Computed values

Calculations on SiO adsorbed on Ir(111) with rev-vdW-DF2 (remark: this method missed its lab check on binding energies) yield a ΔG_ads (harmonic approximation, 200 °C, 10 Pa) of -1.76 eV, a ΔG_ads (harmonic approximation, 300 °C, 10 Pa) of -1.53 eV and a ΔG_ads (harmonic approximation, 400 °C, 10 Pa) of -1.29 eV.
Calculations on the complex formed by the fluorine interstitial and a nitrogen-for-oxygen substitution (F_i–N_O) in indium gallium zinc oxide [P2/m] (ordered cations, ground-state configuration in each charge state) with HSE06 hybrid DFT (remark: the pair may not be bound; not checked against measurements) yield a defect relaxation volume in charge state -2 at EF = E_VBM of 8.4 Å^3, a relaxation volume in charge state -2 with the Fermi level at the conduction band minimum of 1.0 Å^3, a ∂E^f/∂ε_biax, (001) plane, tensile ε > 0, q = -2, EF = VBM of -236 meV/% and a dE^f/dε under [100] uniaxial tension, charge state -2, EF = EV of -48 meV/%.
Calculations on a Cl atom (bonded to Si, and to Ti of the surface; Cl-Si 2.45 Å, Cl-surface Ti 2.42 Å; one of 2 alike) of intact adsorbed Si2Cl6 on clean (001) face of TiSi2 in the C54 structure (coverage 0.64 × 10¹⁴ cm⁻²) with RPBE ΔSCF on r²SCAN+rVV10 geometries (remark: not checked against measurements; the thin slab distorts; the surface is metastable, as it has a lower form; partly dissociated, with a bond stretched by over 18%; at best metastable, as a reacted form is lower; a bond of the surface opens) yield a Cl 2p3/2 binding energy shift relative to Cl bonded to Si in gas-phase Si2Cl6 (work function of the adsorbate-free surface added) of -3.80 eV.
Calculations on interstitial H near the interface of amorphous HfO2 on amorphous InGa3Zn2O8 (0.9 Å into the amorphous InGa3Zn2O8 from interface 1, bonded to 1 O at charge +1, bonded to 1 O at charge -1, Fermi level at the VBM of amorphous InGa3Zn2O8, against H2 molecules) with r2SCAN meta-GGA (remark: one site in one model; includes a wider rearrangement of the stack; the H stays a proton, with its electrons on the stack's own atoms; not checked against measurements) yield a formation energy, charge state 0 of 1.45 eV and a formation energy, charge state -1 of 3.35 eV.
Calculations on the gas-phase reaction GeMe3(OAc) → GeMe3 + OAc with a collision-limit estimate on PBE0-D3(BJ) (remark: not checked against measurements) yield a log10 k∞ (s⁻¹), upper bound, 200 °C of -25.7, a log10 k∞ (s⁻¹), upper bound, 300 °C of -17.8 and a log10 k∞ (s⁻¹), upper bound, 400 °C of -12.2.
Calculations on the osmium interstitial (Os_i) in elemental silicon (charge -1, spin 1/2, about D2d symmetry, nucleus: Si with 4 Si at 2.30 to 2.35 Å, 4.77 Å from the atom with the most spin, mean of 4 alike) with PBEsol on HSE06 geometries (remark: the isotropic part lacks core polarization) yield an isotropic HFCC of ²⁹Si of 3.59 MHz and an A_dip(²⁹Si) (A∥ = A_iso + 2A_dip) of 0.15 MHz.
Calculations on the gas-phase reaction [Pb(NMe2)2]2 → 2 Pb(NMe2)2 with a collision-limit estimate on CCSD(T)//PBE0-D3(BJ) (remark: not checked against measurements) yield a log10 k∞ (s⁻¹), upper bound, 200 °C of 3.3, a log10 k∞ (s⁻¹), upper bound, 300 °C of 6.2 and a log10 k∞ (s⁻¹), upper bound, 400 °C of 8.3.
With RPBE//r²SCAN+rVV10, we obtain for the reaction Sc* + Al(CH3)3(g) → [1 Al in Sc's place]* + Sc(CH3)3(g) at a top Sc atom (originally bonded to 5 O) on bare bixbyite Sc2O3(111) (1.67 nm² cell) (remark: not checked against measurements) a ΔE of the conversion reaction of 2.81 eV.
Calculations on wurtzite-type AlN with strontium substituted on 8.33% and titanium on 8.33% of the cation sites (fully relaxed, single Al40Sr4Ti4N48 SQS, single domain) with r²SCAN+rVV10 (remark: not checked against measurements) yield a stiffness tensor element c11 of 323 GPa, a stiffness tensor element c12 of 136 GPa, a stiffness tensor element c13 of 113 GPa, a stiffness tensor element c33 of 301 GPa and a stiffness tensor element c44 of 97 GPa.
With optB88-vdW//r²SCAN+rVV10, we obtain for the reaction C6H6N* + NH3 → aniline + NH2* at a full inhibitor layer of aniline (bound by aniline → C6H6N* + ½ H2; 5.4 per nm²) on bare Cu(111) (1.48 nm² cell) (remark: r2SCAN+rVV10 missed its lab check on layers' densities and losses; the reference surface relaxed to a lower form) a transition-state energy relative to the adsorbed state of 0.76 eV, an apparent activation energy relative to the separated reactants of 0.67 eV, a reaction energy from the separated reactants to the adsorbed products of -0.31 eV, an E(separated products) − E(separated reactants) of 0.44 eV and a byproduct desorption energy, E_des of 0.75 eV.
Calculations on polar Pca2₁ orthorhombic Hf0.25Zr0.75O2 (zero stress, single Zr24Hf8O64 SQS, homogeneous polarization switching via the tetragonal phase) with r²SCAN+rVV10 yield an anion switching displacement relative to the cations (mean) of 0.575 Å and a Z* of an anion averaged over its travel of -1.96 e.
With HSE06 on r²SCAN geometries, we obtain for an O atom (bonded to 3 In and 1 Zn at 2.00 to 2.41 Å) in a-InGaZnO (In:Ga:Zn = 4:1:1) (defect-free, melt-quenched sample 3) (remark: such values missed their lab check; a learned potential made the glass) a ¹⁷O quadrupolar coupling constant C_Q of -1.00 MHz.